According to G0W0@HSE06 with spin-orbit coupling, Ca3GeS (space group Cmcm, no. 63) (start: HSE06) has an energy margin of the topological classification (G0W0) of 0.23 eV, a signed inversion gap at the G0W0 level (negative when bands are inverted) of 0.23 eV and a lasting inversion energy from one-shot GW of 0.23 eV.
According to G0W0@HSE06 with spin-orbit coupling, Ba3Sn4Ge2 (space group P-3m1, no. 164) (start: HSE06) has an energy margin of the topological classification (G0W0) of 0.79 eV, a signed inversion gap at the G0W0 level (negative when bands are inverted) of -0.86 eV and a lasting inversion energy from one-shot GW of -0.79 eV.
At the G0W0's levels and their symmetry (from r2SCAN, with HSE06's spin-orbit coupling) level, half-Heusler HfIrBi (space group F-43m, no. 216) (start: r²SCAN) shows an energy margin of the topological classification (G0W0) of 0.40 eV and a signed inversion gap at the G0W0 level (negative when bands are inverted) of -0.40 eV.
According to G0W0@HSE06 with spin-orbit coupling, silver astatide (AgAt) (space group F-43m, no. 216) (start: HSE06) has an energy margin of the topological classification (G0W0) of 1.12 eV and a signed inversion gap at the G0W0 level (negative when bands are inverted) of 1.12 eV.
According to G0W0@HSE06 with spin-orbit coupling, CdIn2GeAs4 (space group I-4, no. 82) (start: HSE06) has an energy margin of the topological classification (G0W0) of 0.25 eV and a signed inversion gap at the G0W0 level (negative when bands are inverted) of 0.25 eV.
At the G0W0@HSE06 with spin-orbit coupling level, Na2Mg3Pb2 (space group Ibam, no. 72) (start: HSE06) shows an energy margin of the topological classification (G0W0) of 0.33 eV, a signed inversion gap at the G0W0 level (negative when bands are inverted) of -0.33 eV and a lasting inversion energy from one-shot GW of -0.33 eV.
According to G0W0@HSE06 with spin-orbit coupling, NaSrCd2GeBi (space group P21/m) (start: HSE06) has an energy margin of the topological classification (G0W0) of 0.50 eV, a signed inversion gap at the G0W0 level (negative when bands are inverted) of -0.50 eV and a lasting inversion energy from one-shot GW of -0.50 eV.
At the G0W0@HSE06 with spin-orbit coupling level, SnSb2Te (space group R-3m, no. 166) (start: HSE06) shows an energy margin of the topological classification (G0W0) of 0.24 eV, a signed inversion gap at the G0W0 level (negative when bands are inverted) of -0.79 eV and a lasting inversion energy from one-shot GW of -0.24 eV.
According to G0W0@HSE06 with spin-orbit coupling, In2SnTe (space group Pmma, no. 51) (start: HSE06) has an energy margin of the topological classification (G0W0) of 0.29 eV, a signed inversion gap at the G0W0 level (negative when bands are inverted) of -0.93 eV and a lasting inversion energy from one-shot GW of -0.29 eV.
At the G0W0@HSE06 with spin-orbit coupling level, GaGe14As (space group F-43m, no. 216) (start: HSE06) shows an energy margin of the topological classification (G0W0) of 0.28 eV, a signed inversion gap at the G0W0 level (negative when bands are inverted) of -0.64 eV and a lasting inversion energy from one-shot GW of -0.28 eV.
According to G0W0's levels and their symmetry (from r2SCAN, with HSE06's spin-orbit coupling), NaIn4SnSb3 (space group P-43m, no. 215) (start: r²SCAN) has an energy margin of the topological classification (G0W0) of 0.37 eV and a signed inversion gap at the G0W0 level (negative when bands are inverted) of -0.37 eV.
At the G0W0@HSE06 with spin-orbit coupling level, Ta2As3 (space group C2/m, no. 12) (start: HSE06) shows an energy margin of the topological classification (G0W0) of 0.09 eV.
According to G0W0@HSE06 with spin-orbit coupling, SrSn8 (space group P-3m1, no. 164) (start: HSE06) has an energy margin of the topological classification (G0W0) of 0.20 eV, a signed inversion gap at the G0W0 level (negative when bands are inverted) of -0.20 eV and a lasting inversion energy from one-shot GW of -0.20 eV.
At the G0W0@HSE06 with spin-orbit coupling level, HfAsSe (space group Immm, no. 71) (start: HSE06) shows an energy margin of the topological classification (G0W0) of 0.17 eV, a signed inversion gap at the G0W0 level (negative when bands are inverted) of -0.17 eV and a lasting inversion energy from one-shot GW of -0.17 eV.
At the G0W0@HSE06 with spin-orbit coupling level, antimony arsenide (SbAs) (space group Pnma, no. 62) (start: HSE06) shows an energy margin of the topological classification (G0W0) of 0.56 eV, a signed inversion gap at the G0W0 level (negative when bands are inverted) of 0.56 eV and a lasting inversion energy from one-shot GW of 0.56 eV.
According to G0W0@HSE06 with spin-orbit coupling, NaCaAgHgAs2 (space group P2_1/m, no. 11) (start: HSE06) has an energy margin of the topological classification (G0W0) of 0.11 eV.
According to G0W0@HSE06 with spin-orbit coupling, Ba2Ge (space group Pnma, no. 62) (start: HSE06) has an energy margin of the topological classification (G0W0) of 0.15 eV and a signed inversion gap at the G0W0 level (negative when bands are inverted) of 0.15 eV.
At the G0W0@HSE06 with spin-orbit coupling level, NaLiHgGe (space group P-1, no. 2) (start: HSE06) shows an energy margin of the topological classification (G0W0) of 0.07 eV, a signed inversion gap at the G0W0 level (negative when bands are inverted) of 0.07 eV and a lasting inversion energy from one-shot GW of 0.07 eV.
At the G0W0@HSE06 with spin-orbit coupling level, TlBiHg4S4 (space group F-43m, no. 216) (start: HSE06) shows an energy margin of the topological classification (G0W0) of 0.51 eV, a signed inversion gap at the G0W0 level (negative when bands are inverted) of -0.88 eV and a lasting inversion energy from one-shot GW of -0.51 eV.
At the G0W0@HSE06 with spin-orbit coupling level, HgIn2GeAs4 (space group I-42m, no. 121) (start: HSE06) shows an energy margin of the topological classification (G0W0) of 0.04 eV and a signed inversion gap at the G0W0 level (negative when bands are inverted) of -0.04 eV.
At the G0W0@HSE06 with spin-orbit coupling level, Mg2Cd4Ge3 (space group Immm) (start: HSE06) shows an energy margin of the topological classification (G0W0) of 0.14 eV, a signed inversion gap at the G0W0 level (negative when bands are inverted) of -0.14 eV and a lasting inversion energy from one-shot GW of -0.14 eV.
According to G0W0@HSE06 with spin-orbit coupling, BaSr2PbO (space group P4/mmm, no. 123) (start: HSE06) has an energy margin of the topological classification (G0W0) of 0.01 eV.
At the G0W0@HSE06 with spin-orbit coupling level, As2Po2Te (space group R-3m, no. 166) (start: HSE06) shows an energy margin of the topological classification (G0W0) of 0.27 eV, a signed inversion gap at the G0W0 level (negative when bands are inverted) of -0.43 eV and a lasting inversion energy from one-shot GW of -0.27 eV.
According to G0W0@HSE06 with spin-orbit coupling, Sn2Ge (space group C2/m, no. 12) (start: HSE06) has an energy margin of the topological classification (G0W0) of 0.70 eV, a signed inversion gap at the G0W0 level (negative when bands are inverted) of -0.70 eV and a lasting inversion energy from one-shot GW of -0.70 eV.
At the G0W0@HSE06 with spin-orbit coupling level, Cd2Sn7 (space group P-43m, no. 215) (start: HSE06) shows an energy margin of the topological classification (G0W0) of 0.61 eV, a signed inversion gap at the G0W0 level (negative when bands are inverted) of -2.81 eV and a lasting inversion energy from one-shot GW of -0.61 eV.